Computed values

r2SCAN+rVV10 predicts that the (110) surface of erbium stannate in Fd-3m (remark: a learned potential puts a cut that couldn't be used 0.46 J/m² lower; 4f levels left out) has a semilocal electron affinity of 2.52 eV and a semilocal ionisation energy of 6.08 eV. r2SCAN+rVV10 predicts that the (110) surface of ordered In0.875Ga0.125P in F-43m has a semilocal electron affinity of 4.39 eV and a semilocal ionisation energy of 5.41 eV. r2SCAN+rVV10 predicts that the (100) surface of Cu2CdSiTe2Se2 in C2 has a semilocal electron affinity of 3.91 eV and a semilocal ionisation energy of 4.64 eV. r2SCAN+rVV10 gives the (11-20) surface of Zn2InSbO6 in R3 a semilocal electron affinity of 5.63 eV and a semilocal ionisation energy of 7.58 eV. r2SCAN+rVV10 gives the (10-1) surface of In2ZrSe3 in P21/m (remark: about 0.4 eV less on a face of like energy) a semilocal electron affinity of 4.44 eV and a semilocal ionisation energy of 4.67 eV. r2SCAN+rVV10 gives the (001) surface of AgIn3As2Te2 in P-4m2 a semilocal electron affinity of 4.68 eV and a semilocal ionisation energy of 4.85 eV. r2SCAN+rVV10 gives the (110) surface of Ba2ZnSi2O7 in C2/c (remark: about 2.9 eV less on a face of like energy) a semilocal electron affinity of 2.03 eV and a semilocal ionisation energy of 6.78 eV. r2SCAN+rVV10 predicts that the (101) surface of tribarium silicate in I4/mcm (remark: about 2.0 eV less on a face of like energy) has a semilocal electron affinity of 0.51 eV and a semilocal ionisation energy of 4.44 eV. r2SCAN+rVV10 predicts that the (110) surface of Mg4Te3S in I-42m (remark: from the mean of two faces 0.5 eV apart) has a semilocal electron affinity of 3.34 eV and a semilocal ionisation energy of 6.14 eV. r2SCAN+rVV10 gives the (10-10) surface of wurtzite indium monophosphide a semilocal electron affinity of 4.22 eV and a semilocal ionisation energy of 5.35 eV. When InP (F-43m) is measured, the ionisation energy is 5.85 eV. When InP (zincblende, F-43m) is measured, the electron affinity is 4.5 eV (298 K). r2SCAN+rVV10 gives the (001) surface of ZrMo2O8 in C2/m a semilocal electron affinity of 5.79 eV and a semilocal ionisation energy of 9.03 eV. r2SCAN+rVV10 gives the (100) surface of Sr3GeS4 in Pmn21 (remark: from the mean of two faces 1.2 eV apart) a semilocal electron affinity of 1.81 eV and a semilocal ionisation energy of 4.14 eV.